Calculated properties

crystal  symmetry  theory  result
orthorhombic ordered Rb0.25Na0.5Li0.25F  Cmcm, no. 63  r2SCAN  effective mass of holes in the a direction 6.7 m₀; m*_h,∥c 25 m₀; b-axis hole effective mass 48 m₀
orthorhombic sodium tetrachloroberyllate  Pnma, no. 62  r2SCAN  effective mass of holes in the a direction 4.8 m₀; b-axis hole effective mass 5.1 m₀; m*_h,∥c 9.2 m₀
monoclinic KCeAlS4  P21/m, no. 11  r²SCAN+rVV10  b-axis hole effective mass 0.26 m₀; effective mass of holes in the a direction 1.4 m₀; effective hole mass along the ab-plane normal 9.1 m₀
hexagonal Sm3CuSiS7  P63, no. 173  r2SCAN  hole eff. mass (ab plane) 1.3 m₀; m*_h,∥c 5.2 m₀
orthorhombic BaSrZnAs2  Cmc21, no. 36  r²SCAN+rVV10  effective mass of holes in the a direction 0.21 m₀; b-axis hole effective mass 0.67 m₀; m*_h,∥c 1.1 m₀
monoclinic LaBSe3  P21/c, no. 14  r2SCAN  effective mass of holes in the a direction 0.34 m₀; b-axis hole effective mass 1.1 m₀; effective hole mass along the ab-plane normal 1.4 m₀
monoclinic Tl2Mn3Br8  C2/m, no. 12  r²SCAN+U+rVV10  effective mass of holes at an angle of 20° to [10−1] 1.8 m₀; effective mass of holes at an angle of 25° to [101] 3.3 m₀; b-axis hole effective mass 4.5 m₀
trigonal Rb2PbSnBi2  P3m1, no. 156  r²SCAN+rVV10  hole eff. mass (ab plane) 0.31 m₀; m*_h,∥c 0.16 m₀
monoclinic NaLiFeCl5  C2/c, no. 15  r²SCAN+U+rVV10  effective mass of holes at an angle of 4° to [101] 1.7 m₀; effective mass of holes at an angle of 4° to [10−1] 15 m₀; b-axis hole effective mass 33 m₀
orthorhombic Rb2Rh3S4  Fmmm, no. 69  r2SCAN  b-axis hole effective mass 1.4 m₀; effective mass of holes in the a direction 1.6 m₀
monoclinic Na2PrHoSe4  P2/m, no. 10  r²SCAN+rVV10  m_h at 2° to [100] 0.83 m₀; b-axis hole effective mass 0.84 m₀; effective hole mass along a direction tilted 2° from the normal to the a–b plane 1.4 m₀
monoclinic PbCo2Cl6  C2/m, no. 12  r²SCAN+U+rVV10  effective mass of holes at an angle of 22° to [101] 4.0 m₀; b-axis hole effective mass 5.0 m₀; effective mass of holes at an angle of 8° to [10−1] 7.0 m₀
Na3Np2NbN6  P-1  r2SCAN  effective mass of holes at an angle of 4° to [01−1] 11 m₀
orthorhombic RbYF4  Cmcm, no. 63  r2SCAN  b-axis hole effective mass 11 m₀; m*_h,∥c 23 m₀; effective mass of holes in the a direction 36 m₀
orthorhombic CaAl2Se4  Cccm, no. 66  r²SCAN+rVV10  b-axis hole effective mass 0.43 m₀; m*_h,∥c 0.92 m₀; effective mass of holes in the a direction 1.3 m₀
orthorhombic Rb2Zn3SiP4  C222, no. 21  r2SCAN  m*_h,∥c 0.51 m₀; effective mass of holes in the a direction 0.55 m₀; b-axis hole effective mass 10 m₀
monoclinic K3Na2InO4  P21/c, no. 14  r2SCAN  effective mass of holes at an angle of 11° to [10−1] 11 m₀; b-axis hole effective mass 18 m₀; effective mass of holes at an angle of 23° to [101] 44 m₀
trigonal SrZn2F6  P-31m, no. 162  r2SCAN  hole eff. mass (ab plane) 5.5 m₀; m*_h,∥c 42 m₀
monoclinic holmium pentaphosphide  P21/m, no. 11  r2SCAN  m_h at 12° to [100] 0.54 m₀; b-axis hole effective mass 0.66 m₀; effective hole mass along a direction tilted 12° from the normal to the a–b plane 1.5 m₀
orthorhombic BaLa2In2S7  Pbam, no. 55  r2SCAN  effective mass of holes in the a direction 0.38 m₀; m*_h,∥c 1.5 m₀; b-axis hole effective mass 2.2 m₀
monoclinic USbSe4  C2/m, no. 12  r²SCAN+rVV10  effective hole mass along a direction tilted 11° from the normal to the a–b plane 0.42 m₀; b-axis hole effective mass 0.86 m₀; m_h at 11° to [100] 1.9 m₀
orthorhombic Ca2C3  Fdd2, no. 43  r2SCAN  m*_h,∥c 0.89 m₀; effective mass of holes in the a direction 8.8 m₀; b-axis hole effective mass 25 m₀
orthorhombic CsPrHgSe3  Cmcm, no. 63  r²SCAN+rVV10  effective mass of holes in the a direction 0.36 m₀; m*_h,∥c 1.8 m₀; b-axis hole effective mass 2.5 m₀
rhombohedral LaAl3(BO3)4  R32, no. 155  r2SCAN  hole eff. mass (ab plane) 1.6 m₀; m*_h,∥c 5.5 m₀
Mn3Cr(PO4)6  R3  r²SCAN+U  hole eff. mass (ab plane) 12 m₀; m*_h,∥c 7.2 m₀
MgGaBO4  Cmcm  r2SCAN  effective mass of holes in the a direction 0.97 m₀; m*_h,∥c 2.8 m₀; b-axis hole effective mass 11 m₀
monoclinic Hg3AsI3  Pm, no. 6  r²SCAN+rVV10  b-axis hole effective mass 0.14 m₀; hole effective mass at 7° from the c axis 1.3 m₀; m_h* (7° from a*) 5.2 m₀
Ba2OF2  Ibam  r2SCAN  m*_h,∥c 6.3 m₀; effective mass of holes in the a direction 22 m₀
monoclinic C11H13N3O3  P21, no. 4  r²SCAN+rVV10  effective mass of holes in the a direction 5.1 m₀; b-axis hole effective mass 37 m₀
trigonal Ba3MgNp2O9  P-3m1, no. 164  r2SCAN  hole eff. mass (ab plane) 4.1 m₀; m*_h,∥c 4.6 m₀
monoclinic ZnMnF4  C2/c, no. 15  r²SCAN+U  effective mass of holes at an angle of 24° to [101] 2.3 m₀; b-axis hole effective mass 11 m₀; effective mass of holes at an angle of 19° to [10−1] 47 m₀
triclinic C18H15N3O4  P-1, no. 2  r²SCAN+rVV10  effective mass of holes at an angle of 17° to [1−1−1] 3.0 m₀; effective mass of holes at an angle of 22° to [11−1] 10 m₀